Computed values

r2SCAN gives C on Ga's site with added H near the interface of Al2O3 on GaN(0001) (Ga-face GaN(0001)/Al<sub>2</sub>O<sub>3</sub>, interface no. 1, 3.3 Å on the GaN side) (remark: one site in one model; includes a wider rearrangement of the stack; an unsure charge correction; the passivant doesn't stay bonded at the defect; not checked against measurements) a binding energy of H referenced to interstitial H (5.1 Å into GaN), Fermi energy at the VBM of GaN, positive = bound of 0.47 eV.